FePt5Ga2 (Cmmm, No. 65) | r2SCAN+SOC | orbital magnetic moment of iron with spins along the b axis: 0.028 μB | iron orbital moment m_orb for S ∥ c: 0.039 μB
FeNiCuGe2 (Pmma, No. 51) | r2SCAN+SOC | iron orbital moment m_orb for S ∥ c: 0.049 μB | orbital magnetic moment of iron with spins along the b axis: 0.037 μB | orbital magnetic moment of nickel with spins along the b axis: 0.011 μB
CrPd6Te2 (I4mm, No. 107) | r2SCAN+SOC | chromium orbital moment m_orb for S ∥ c: 0.035 μB | m_orb(Cr) for M ∥ [1 −1 0]: 0.017 μB
Rh2PdPt9 (P4/mmm) | r2SCAN+SOC | rhodium orbital moment m_orb for S ∥ c: 0.033 μB | palladium orbital moment m_orb for S ∥ c: -0.015 μB | m_orb(Rh) for M ∥ a: 0.042 μB | m_orb(Pd) for M ∥ a: -0.025 μB
CaMnAs2 (Fmm2, No. 42) | r2SCAN+SOC | orbital magnetic moment of manganese with spins along the b axis: 0.018 μB | manganese orbital moment m_orb for S ∥ c: 0.016 μB
CrCoNiRh (Pmmm) | r2SCAN+SOC | m_orb(Cr) for M ∥ a: -0.009 μB | m_orb(Rh) for M ∥ a: 0.049 μB | chromium orbital moment m_orb for S ∥ c: 0.006 μB
Rb2LiCrBr6 (P-3m1, No. 164) | r2SCAN+SOC | m_orb(Br) for M ∥ [110]: 0.002 μB | orbital moment per Cr atom for M ∥ [−0.41 0.41 1]: 0.015 μB | orbital moment per Br atom for M ∥ [−0.41 0.41 1]: 0.002 μB
LiRaVF6 (C2, No. 5) | r2SCAN+SOC | orbital moment per V atom for M ∥ [−0.04 0 1]: -0.039 μB
TiCrSb (Pnma, No. 62) | r2SCAN+SOC | orbital magnetic moment of chromium with spins along the b axis: -0.006 μB | titanium orbital moment m_orb for S ∥ c: -0.016 μB | chromium orbital moment m_orb for S ∥ c: -0.006 μB
potassium pentafluoromanganate(III) (K2MnF5) (C2/c, No. 15) | r2SCAN+SOC | orbital magnetic moment of manganese with spins along the b axis: -0.004 μB
Cu2MnSe4 (Imma, No. 74) | r2SCAN+SOC | manganese orbital moment m_orb for S ∥ c: 0.025 μB
Rh4PdPt8 (C2/m) | r2SCAN+SOC | m_orb(Pd) for M ∥ [4 0 −1]: 0.012 μB | orbital moment per Pd atom for M ∥ [0.52 0 1]: -0.003 μB
NiPd4Pt (C2/m, No. 12) | r2SCAN+SOC | m_orb(Ni) for M ∥ [203]: 0.050 μB | orbital magnetic moment of nickel with spins along the b axis: 0.048 μB
Sr3MnTiO7 (I4mm, No. 107) | r2SCAN+SOC | manganese orbital moment m_orb for S ∥ c: -0.017 μB | m_orb(Mn) for M ∥ [1 −1 0]: -0.014 μB
HfMnZn17 (R3m, No. 160) | r2SCAN+SOC | manganese orbital moment m_orb for S ∥ c: 0.006 μB | m_orb(Hf) for M ∥ a: -0.008 μB | m_orb(Mn) for M ∥ a: 0.011 μB
MnPt6Cu (Fm-3m, No. 225) | r2SCAN+SOC | manganese orbital moment m_orb for S ∥ c: 0.031 μB | platinum orbital moment m_orb for S ∥ c: 0.000 μB | m_orb(Mn) for M ∥ a: 0.036 μB
FeIr3 (Cmmm, No. 65) | r2SCAN+SOC | orbital magnetic moment of iron with spins along the b axis: 0.069 μB | m_orb(Fe) for M ∥ a: 0.116 μB
CoRh6Ga (C2/m, No. 12) | r2SCAN+SOC | orbital moment per Co atom for M ∥ [0.85 0 1]: 0.091 μB
MnIr3Al2 (P4/mmm) | r2SCAN+SOC | manganese orbital moment m_orb for S ∥ c: 0.048 μB | m_orb(Mn) for M ∥ a: 0.050 μB
Y2CoAu (P4/mmm, No. 123) | r2SCAN+SOC | yttrium orbital moment m_orb for S ∥ c: -0.008 μB | m_orb(Y) for M ∥ [110]: -0.002 μB | m_orb(Co) for M ∥ [110]: 0.081 μB
CrRh6Ir (P4/mmm) | r2SCAN+SOC | chromium orbital moment m_orb for S ∥ c: 0.012 μB
HfZrCo (Fmmm, No. 69) | r2SCAN+SOC | cobalt orbital moment m_orb for S ∥ c: 0.045 μB
Ni3Pt4 (R3, No. 146) | r2SCAN+SOC | orbital moment per Ni atom for M ∥ [0.01 0.02 1]: 0.018 μB | orbital moment per Ni atom for M ∥ [1 −0.24 0.01]: 0.014 μB
Ti4Fe2Ga5 (P2/m, No. 10) | r2SCAN+SOC | orbital magnetic moment of iron with spins along the b axis: 0.031 μB | orbital moment per Fe atom for M ∥ [1 0 −0.43]: 0.032 μB